Computed values

restructured surface of fluorine-containing amorphous Al2O3 following exchange of 2.7 oxygen atoms per nm² for 2 F apiece, reaction O(surface) + 2 HF(g) → 2 F(surface) + H2O(g), 1.11 nm² cell by HSE06//r2SCAN+rVV10 (remark: not checked against measurements; one patch of a glass that a learned potential made) => mean ΔE_rxn from zero up to this coverage -1.47 eV, ΔEr averaged over the coverage interval starting at 1.8 nm⁻² and ending at this coverage -1.58 eV
rearranged form of α-cristobalite SiO2(101) with NH2, after replacing 4.9 NH2 per nm² by Cl, reaction NH2(surface) + HCl(g) → Cl(surface) + NH3(g), 1.63 nm² cell by rev-vdW-DF2//r2SCAN+rVV10 (remark: not checked against measurements; the surface is metastable, as it has a lower form) => mean ΔE_rxn from zero up to this coverage -0.25 eV, ΔEr averaged over the coverage interval starting at 3.7 nm⁻² and ending at this coverage -0.23 eV
Si(100)-(2×1), with one Cl on each dimer atom, after replacing 5.1 Cl per nm² by F, reaction Cl(surface) + HF(g) → F(surface) + HCl(g), 1.18 nm² cell by r2SCAN+rVV10 (remark: this method missed its lab check on metals) => mean ΔE_rxn from zero up to this coverage -0.17 eV, ΔEr averaged over the coverage interval starting at 3.4 nm⁻² and ending at this coverage -0.16 eV
initially bare β-Si3N4(10-10), after adsorbing 6.0 Cl per nm², reaction Cl(g) → Cl(surface), 1.32 nm² cell by RPBE//r2SCAN+rVV10 (remark: not checked against measurements; a rebuilt layer, which a real surface needn't reach) => mean ΔE_rxn from zero up to this coverage -3.12 eV
I/Cu(110) with 8.4 I atoms nm⁻² adsorbed on the originally clean surface, reaction HI(g) → I(surface) + 1/2 H2(g), 0.72 nm² cell by RPBE//r2SCAN+rVV10 (remark: r2SCAN+rVV10 missed its lab check; a rebuilt layer, which a real surface needn't reach) => mean ΔE_rxn from zero up to this coverage -0.80 eV
F/Ir(111) with 15.7 F atoms nm⁻² adsorbed on the originally clean surface, reaction 1/2 F2(g) → F(surface), 0.76 nm² cell by RPBE//r2SCAN+rVV10 (remark: r2SCAN+rVV10 missed its lab check) => mean ΔE_rxn from zero up to this coverage -2.03 eV, ΔEr averaged over the coverage interval starting at 11.8 nm⁻² and ending at this coverage -1.96 eV
hydroxylated monoclinic HfO2(-111) (2.3 terminal + 2.3 bridging OH nm⁻²) after adsorbing 1.5 HF nm⁻², reaction HF(g) → HF(surface, split or whole), 1.31 nm² cell by RPA@PBEsol//r2SCAN+rVV10 (remark: not checked against measurements) => mean ΔE_rxn from zero up to this coverage -1.70 eV
initially bare AlN(10-10), after adsorbing 19.4 F per nm², reaction F(g) → F(surface), 0.93 nm² cell by rev-vdW-DF2//r2SCAN+rVV10 (remark: not checked against measurements; a rebuilt layer, which a real surface needn't reach) => mean ΔE_rxn from zero up to this coverage -4.89 eV
initially bare Si0.5Ge0.5(100), with buckled dimers (p(2×2)), after adsorbing 6.5 Br per nm², reaction HBr(g) → Br(surface) + 1/2 H2(g), 1.23 nm² cell by r2SCAN+rVV10 (remark: this method missed its lab check on metals; one random arrangement of the alloy) => mean ΔE_rxn from zero up to this coverage -1.68 eV
monolayer MoS2, after replacing 11.5 S per nm² by F, reaction S(surface) + HF(g) + 1/2 H2(g) → F(surface) + H2S(g), 1.40 nm² cell by rev-vdW-DF2//r2SCAN+rVV10 (remark: not checked against measurements) => mean ΔE_rxn from zero up to this coverage 1.58 eV, ΔEr averaged over the coverage interval starting at 8.6 nm⁻² and ending at this coverage 1.54 eV
TiN(100) + 8.4 Cl/nm² (adsorbed on the bare surface), reaction HCl(g) → Cl(surface) + 1/2 H2(g), 0.71 nm² cell by RPBE//r2SCAN+rVV10 (remark: not checked against measurements) => mean ΔE_rxn from zero up to this coverage -0.72 eV
O/Ru(0001) with 7.9 O atoms nm⁻² adsorbed on the originally clean surface, reaction H2O(g) → O(surface) + H2(g), 0.76 nm² cell by RPBE//r2SCAN+rVV10 (remark: r2SCAN+rVV10 missed its lab check) => mean ΔE_rxn from zero up to this coverage 0.08 eV
Cl/Mo(100) with 2.5 Cl atoms nm⁻² adsorbed on the originally clean surface, reaction 1/2 Cl2(g) → Cl(surface), 0.79 nm² cell by rev-vdW-DF2//r2SCAN+rVV10 (remark: r2SCAN+rVV10 missed its lab check; r2SCAN+rVV10's magnetism here may be an artefact) => mean ΔE_rxn from zero up to this coverage -3.19 eV, ΔEr averaged over the coverage interval starting at 1.3 nm⁻² and ending at this coverage -3.22 eV
OH-terminated 4H-SiC(0001) (one OH per surface Si) with 1.0 OH/nm² replaced by Cl, reaction OH(surface) + 1/2 Cl2(g) → Cl(surface) + 1/2 O2(g) + 1/2 H2(g), 0.98 nm² cell by HSE06//r2SCAN+rVV10 (remark: r2SCAN+rVV10 missed its lab check on metals; on the hexagonally stacked one of this polytype's two terraces; the starting surface has a lower form) => mean ΔE_rxn from zero up to this coverage 2.07 eV
initially bare Al(100), after adsorbing 12.6 F per nm², reaction HF(g) → F(surface) + 1/2 H2(g), 1.27 nm² cell by RPBE//r2SCAN+rVV10 (remark: r2SCAN+rVV10 missed its lab check; a rebuilt layer, which a real surface needn't reach) => mean ΔE_rxn from zero up to this coverage -1.52 eV
GaAs(110) + 1.5 Cl/nm² (adsorbed on the bare surface), reaction Cl(g) → Cl(surface), 1.35 nm² cell by rev-vdW-DF2//r2SCAN+rVV10 (remark: r2SCAN+rVV10 missed its lab check on metals) => mean ΔE_rxn from zero up to this coverage -2.97 eV
F/W(110) with 3.5 F atoms nm⁻² adsorbed on the originally clean surface, reaction HF(g) → F(surface) + 1/2 H2(g), 0.85 nm² cell by RPBE//r2SCAN+rVV10 (remark: r2SCAN+rVV10 missed its lab check) => mean ΔE_rxn from zero up to this coverage -0.84 eV
initially bare bixbyite In2O3(111), after adsorbing 5.1 HCl per nm², reaction HCl(g) → HCl(surface, split or whole), 1.78 nm² cell by RPBE//r2SCAN+rVV10 (remark: not checked against measurements; a rebuilt layer, which a real surface needn't reach) => mean ΔE_rxn from zero up to this coverage -0.96 eV, ΔEr averaged over the coverage interval starting at 3.4 nm⁻² and ending at this coverage -0.40 eV
Cl/Ag(111) with 1.2 Cl atoms nm⁻² adsorbed on the originally clean surface, reaction HCl(g) → Cl(surface) + 1/2 H2(g), 0.86 nm² cell by rev-vdW-DF2//r2SCAN+rVV10 (remark: r2SCAN+rVV10 missed its lab check) => mean ΔE_rxn from zero up to this coverage -0.79 eV
hydroxylated wurtzite ZnO(0001), with 5.6 bridging OH per nm², after replacing 3.7 OH per nm² by Cl, reaction OH(surface) + HCl(g) → Cl(surface) + H2O(g), 1.08 nm² cell by r2SCAN+rVV10 (remark: not checked against measurements; the polar slab has an unscreened field) => mean ΔE_rxn from zero up to this coverage -1.06 eV, ΔEr averaged over the coverage interval starting at 1.9 nm⁻² and ending at this coverage -0.97 eV
rearranged form of amorphous InGaZnO4 with OH, after replacing 5.2 OH per nm² by Br, reaction OH(surface) + HBr(g) → Br(surface) + H2O(g), 1.16 nm² cell by HSE06//r2SCAN+rVV10 (remark: not checked against measurements; a rebuilt layer, which a real surface needn't reach; one patch of a glass that a learned potential made) => mean ΔE_rxn from zero up to this coverage -0.63 eV, ΔEr averaged over the coverage interval starting at 3.4 nm⁻² and ending at this coverage -0.24 eV
NiAl(110) + 1.1 H/nm² (adsorbed on the bare surface), reaction H(g) → H(surface), 0.92 nm² cell by RPBE//r2SCAN+rVV10 (remark: r2SCAN+rVV10 missed its lab check) => mean ΔE_rxn from zero up to this coverage -2.45 eV
fluorinated monoclinic ZrO2(-111) (restructured, F-bearing) after a surface uptake of 3.0 HF nm⁻², reaction HF(g) → HF(surface, split or whole), 1.33 nm² cell by r2SCAN+rVV10 (remark: not checked against measurements; a rebuilt layer, which a real surface needn't reach) => mean ΔE_rxn from zero up to this coverage -0.97 eV, ΔEr averaged over the coverage interval starting at 1.5 nm⁻² and ending at this coverage -0.83 eV
fluorinated rutile SnO2(110), with 4.7 terminal F and 4.7 bridging F per nm², after replacing 3.1 O per nm² by 2 F each, reaction O(surface) + 2 HF(g) → 2 F(surface) + H2O(g), 1.29 nm² cell by RPBE//r2SCAN+rVV10 (remark: not checked against measurements; a rebuilt layer, which a real surface needn't reach; sensitive to the slab's thickness) => mean ΔE_rxn from zero up to this coverage -0.29 eV, ΔEr averaged over the coverage interval starting at 2.3 nm⁻² and ending at this coverage -0.41 eV
initially bare rutile TiO2(110) surface at HBr coverage of 1.7 nm⁻², reaction HBr(g) → HBr(surface, split or whole), 1.15 nm² cell by HSE06//r2SCAN+rVV10 (remark: not checked against measurements; sensitive to the slab's thickness) => mean ΔE_rxn from zero up to this coverage -1.21 eV, ΔEr averaged over the coverage interval starting at 0.9 nm⁻² and ending at this coverage -1.16 eV
HF/GaN(10-10) (6.1 molecules nm⁻² adsorbed on the clean surface), reaction HF(g) → HF(surface, split or whole), 0.99 nm² cell by HSE06//r2SCAN+rVV10 (remark: not checked against measurements) => mean ΔE_rxn from zero up to this coverage -2.62 eV, ΔEr averaged over the coverage interval starting at 4.1 nm⁻² and ending at this coverage -2.40 eV
InP(110) + 4.1 F/nm² (adsorbed on the bare surface), reaction F(g) → F(surface), 1.47 nm² cell by r2SCAN+rVV10 (remark: this method missed its lab check on metals; a rebuilt layer, which a real surface needn't reach) => mean ΔE_rxn from zero up to this coverage -4.36 eV